periclase (MgO), S(O) defect, charge +3, spin 1/2, about C1 symmetry, nucleus: O with 6 Mg at 2.10 to 2.17 Å, 2.84 Å from the atom with the most spin
functional: HSE06
remark: this charge is never the stable one
¹⁷O isotropic hyperfine coupling constant: -12.2 MHz
¹⁷O anisotropic hfi parameter (A∥ − a)/2: -14.2 MHz
electric quadrupole interaction constant eQV_zz/h of O-17: 1.55 MHz
asymmetry of the EFG tensor: 0.71
atomic spin population (Voronoi partitioning): 0.085 electrons
s-projected spin magnetization within the atom's PAW sphere: 0.002 electrons

ordered Hf0.5Zr0.5O2 [Pc], V(O)-Mg(Hf), polar orthorhombic phase, Hf and Zr in alternate (001) planes, charge +1, spin 1/2, on the O site with 2 Hf and 1 Zr at a mean 2.11 Å, about C1 symmetry, nucleus: O with 2 Zr at 2.15 to 2.26 Å and 1 Mg at 2.21 Å, with the most spin
functional: HSE06
remark: this charge is never the stable one
¹⁷O isotropic hyperfine coupling constant: -46.3 MHz
¹⁷O anisotropic hfi parameter (A∥ − a)/2: -124 MHz
electric quadrupole interaction constant eQV_zz/h of O-17: -14.2 MHz
asymmetry of the EFG tensor: 0.08
atomic spin population (Voronoi partitioning): 0.833 electrons
s-projected spin magnetization within the atom's PAW sphere: 0.012 electrons

baddeleyite-type HfO2, Zr(Hf)-Si(Hf), charge +1, spin 1/2, about C1 symmetry, nucleus: O with 3 Hf at 2.07 to 2.18 Å and 1 O at 2.18 Å, with the most spin
functional: DD-PBE0 on HSE06 geometries
¹⁷O isotropic hyperfine coupling constant: -69.9 MHz
¹⁷O anisotropic hfi parameter (A∥ − a)/2: -80.6 MHz
electric quadrupole interaction constant eQV_zz/h of O-17: -7.25 MHz
atomic spin population (Voronoi partitioning): 0.494 electrons

baddeleyite (ZrO2), In(Zr) defect, charge 0, spin 1/2, about C1 symmetry, nucleus: O with 3 Zr at 2.10 to 2.17 Å and 1 O at 2.33 Å, 2.33 Å from the atom with the most spin
functional: DD-PBE0 on HSE06 geometries
remark: a lower, rearranged state exists
¹⁷O isotropic hyperfine coupling constant: -43.8 MHz
¹⁷O anisotropic hfi parameter (A∥ − a)/2: -47.4 MHz
electric quadrupole interaction constant eQV_zz/h of O-17: -4.54 MHz
atomic spin population (Voronoi partitioning): 0.293 electrons

α-Al2O3, Hf(Al)-Hf(Al), charge +1, spin 1/2, about D3 symmetry, nucleus: O with 2 Al at 1.87 Å and 2 Hf at 2.15 Å, 2.15 Å from the atom with the most spin, mean of 3 alike
functional: PBEsol on HSE06 geometries
¹⁷O isotropic hyperfine coupling constant: -8.72 MHz
¹⁷O anisotropic hfi parameter (A∥ − a)/2: -5.15 MHz
electric quadrupole interaction constant eQV_zz/h of O-17: -2.66 MHz
atomic spin population (Voronoi partitioning): 0.055 electrons

rutile GeO2, Cr(Ge) defect, charge -1, spin 3/2, about D2h symmetry, nucleus: O with 3 Ge at 1.86 to 1.92 Å, 3.46 Å from the atom with the most spin, mean of 4 alike
functional: PBEsol on HSE06 geometries
¹⁷O isotropic hyperfine coupling constant: -1.79 MHz
¹⁷O anisotropic hfi parameter (A∥ − a)/2: -0.26 MHz
electric quadrupole interaction constant eQV_zz/h of O-17: 7.74 MHz
atomic spin population (Voronoi partitioning): 0.003 electrons

beta-Ga2O3 [C2/m], Ti(Ga)-Ca(Ga), charge +1, spin 1/2, on the Ga site with 6 O at a mean 2.00 Å and the Ga site with 6 O at a mean 2.00 Å, about C1 symmetry, nucleus: O with 3 Ga at 1.86 to 1.95 Å, 2.76 Å from the atom with the most spin
functional: r²SCAN on HSE06 geometries
remark: in a test radical the isotropic part was over 25% off the all-electron value
¹⁷O isotropic hyperfine coupling constant: -9.75 MHz
¹⁷O anisotropic hfi parameter (A∥ − a)/2: -10.4 MHz

zircon-type HfSiO4, V(O)-La(Hf), charge 0, spin 1/2, about Cs symmetry, nucleus: O with 1 Si at 1.61 Å, 1 Hf at 2.16 Å and 1 La at 2.31 Å, 5.65 Å from the atom with the most spin
functional: r²SCAN on HSE06 geometries
remark: this charge is never the stable one; in a test radical the isotropic part was over 25% off the all-electron value
¹⁷O isotropic hyperfine coupling constant: -7.20 MHz
¹⁷O anisotropic hfi parameter (A∥ − a)/2: -0.91 MHz

low quartz (SiO2), Cu(i)-Sn(Si), charge 0, spin 1/2, about C1 symmetry, nucleus: O with 1 Si at 1.60 Å and 1 Sn at 1.96 Å, 1.96 Å from the atom with the most spin
functional: r²SCAN on HSE06 geometries
remark: this charge is never the stable one; in a test radical the isotropic part was over 25% off the all-electron value
¹⁷O isotropic hyperfine coupling constant: -74.1 MHz
¹⁷O anisotropic hfi parameter (A∥ − a)/2: -17.0 MHz

zircon-type ZrSiO4, Y(Zr) defect, charge 0, spin 1/2, about C1 symmetry, nucleus: O with 1 Si at 1.66 Å and 2 Zr at 2.22 to 2.29 Å, 2.32 Å from the atom with the most spin
functional: DD-PBE0 on HSE06 geometries
remark: the defect's images may have set the spin's place
¹⁷O isotropic hyperfine coupling constant: -49.4 MHz
¹⁷O anisotropic hfi parameter (A∥ − a)/2: -55.1 MHz
atomic spin population (Voronoi partitioning): 0.331 electrons

hexagonal La2O3 [P-3m1], Hf on La's site next to Zr on La's site, charge +1, spin 1/2, about Cs symmetry, nucleus: O with 1 Zr at 2.07 Å and 3 La at 2.40 to 2.44 Å, 2.07 Å from the atom with the most spin, mean of 2 alike
functional: DD-PBE0 on HSE06 geometries
remark: this charge is never the stable one
¹⁷O isotropic hyperfine coupling constant: -2.96 MHz
¹⁷O anisotropic hfi parameter (A∥ − a)/2: -4.62 MHz
atomic spin population (Voronoi partitioning): 0.069 electrons

sinoite (Si2N2O), Co(Si) defect, charge 0, spin 5/2, about C1 symmetry, nucleus: O with 1 Si at 1.60 Å and 1 Co at 1.78 Å, 1.78 Å from the atom with the most spin
functional: HSE06
¹⁷O isotropic hyperfine coupling constant: -20.1 MHz
¹⁷O anisotropic hfi parameter (A∥ − a)/2: -2.48 MHz
electric quadrupole interaction constant eQV_zz/h of O-17: -3.55 MHz
asymmetry of the EFG tensor: 0.09
atomic spin population (Voronoi partitioning): 0.269 electrons
s-projected spin magnetization within the atom's PAW sphere: 0.013 electrons

tetragonal SrTiO3 [I4/mcm], Ru(Ti) defect, charge +1, spin 3/2, about C1 symmetry, nucleus: O with 1 Ru at 1.95 Å, 1 Ti at 1.98 Å and 2 Sr at 2.68 to 2.69 Å, 1.95 Å from the atom with the most spin
functional: PBEsol on HSE06 geometries
remark: some of the distortion may be the host's own
¹⁷O isotropic hyperfine coupling constant: -0.31 MHz
¹⁷O anisotropic hfi parameter (A∥ − a)/2: 3.11 MHz
electric quadrupole interaction constant eQV_zz/h of O-17: -3.43 MHz
atomic spin population (Voronoi partitioning): 0.125 electrons

wurtzite ZnO [P63mc], Pd on Zn's site, charge 0, spin 1, about Cs symmetry, nucleus: O with 3 Zn at 1.97 Å and 1 Pd at 2.14 Å, 2.14 Å from the atom with the most spin, mean of 2 alike
functional: PBEsol on HSE06 geometries
¹⁷O isotropic hyperfine coupling constant: -30.6 MHz
¹⁷O anisotropic hfi parameter (A∥ − a)/2: -13.8 MHz
electric quadrupole interaction constant eQV_zz/h of O-17: -2.18 MHz
atomic spin population (Voronoi partitioning): 0.187 electrons

rutile TiO2, Ru(Ti) defect, charge -1, spin 1/2, about D2h symmetry, nucleus: O with 3 Ti at 1.93 to 2.01 Å, 4.08 Å from the atom with the most spin, mean of 8 alike
functional: DD-PBE0 on HSE06 geometries
¹⁷O isotropic hyperfine coupling constant: -0.31 MHz
¹⁷O anisotropic hfi parameter (A∥ − a)/2: -0.39 MHz
electric quadrupole interaction constant eQV_zz/h of O-17: 1.49 MHz
atomic spin population (Voronoi partitioning): 0.002 electrons